Simulation summary

HfCp(NMe2)3 adsorbed on bare RuO2(110), 0.85 intact molecules per nm² | rev-vdW-DF2 (remark: the same calculation in r2SCAN+rVV10 missed its lab check; at best metastable, as a reacted form is lower in r2SCAN+rVV10) | adsorption energy (negative if bound): -2.17 eV
glassy InGaZnO4, O atom (bonded to 2 In and 1 Ga; 2.53 Å from the defect) at interstitial H (charge -1; as a hydroxyl; nearest metals In at 2.6 Å, Zn at 2.6 Å, Ga at 2.7 Å, Ga at 2.8 Å and In at 3.0 Å) | LAK on r²SCAN geometries (remark: such values missed their lab check; a learned potential made the glass; metals trap two of the electrons, and in HSE06 such forms are almost never as stable as charge +1; includes a lasting rearrangement of the glass) | ¹⁷O quadrupolar coupling constant C_Q: 5.00 MHz
a-InGaZnO (In:Ga:Zn = 3:1:2), In atom (bonded to 6 O at 2.10 to 2.38 Å), defect-free quenched configuration #4 | LAK on r²SCAN geometries (remark: such values missed their lab check, which had only other elements; a learned potential made the glass) | ¹¹⁵In NQCC (C_Q): -243 MHz
pseudomorphic Ru monolayer on Mo(110) | r²SCAN+rVV10 (remark: the added element's arrangement is assumed) | workfunction: 4.50 eV